[r2SCANh] CsK₃SnGe₈ (cesium potassium tin germanide) [I4mm]: calculated band gap = 1.7 eV